First-principles data

InGaBi2 [C2/m] | mBEEF | N(E) within ~0.2 eV of EF: 0.443 states/eV per atom
B2 C1 Lu1 (100) surface [Pbam], 13.3 Å thick film | GGA-PBEsol | N(E) within ~0.2 eV of EF: 0.213 states/eV per atom
Co3 Ni1 [Pm3̄m] | mBEEF | N(E) within ~0.2 eV of EF: 0.687 states/eV per atom | spin polarization ratio near the Fermi energy: -64.71 % | largest local magnetic moment (spin contribution): 1.885 μ_B
Cr1 Rh1 (100) surface [Cmmm], 11.4 Å thick film | mBEEF | N(E) within ~0.2 eV of EF: 1.350 states/eV per atom